Computed values

crystal & symmetry & case & method & remark & result \\
\hline
trigonal Sc$_2$BN$_3$ & P$\bar{3}$m1 & - & PW91 & doubtful: the cell is unstable against strain in DFT & elastic modulus C$_{11}$ 134.8 GPa; elastic modulus C$_{12}$ 408.9 GPa; elastic modulus C$_{13}$ 109.5 GPa; elastic modulus C$_{33}$ 461.4 GPa; elastic modulus C$_{44}$ -37.03 GPa \\
CaSrZr2O6 & P4/mmm & - & MACE-MPA-0 (machine-learned potential) & - & elastic modulus C$_{11}$ 319.0 GPa; elastic modulus C$_{12}$ 80.89 GPa; elastic modulus C$_{13}$ 77.75 GPa; elastic modulus C$_{33}$ 321.9 GPa; elastic modulus C$_{44}$ -5.98 GPa \\
LaZnNO & P4/nmm & - & DFT-PBE & doubtful: the cell is unstable against strain in DFT & elastic modulus C$_{11}$ 152.7 GPa; elastic modulus C$_{12}$ 59.36 GPa; elastic modulus C$_{13}$ 58.82 GPa; elastic modulus C$_{33}$ 145.0 GPa; elastic modulus C$_{44}$ -16.59 GPa \\
GeIn & Pm-3m & on the lattice of PdIn & SevenNet-0 (machine-learned potential) & - & elastic modulus C$_{11}$ 159.6 GPa; elastic modulus C$_{12}$ 159.5 GPa; elastic modulus C$_{44}$ 28.33 GPa \\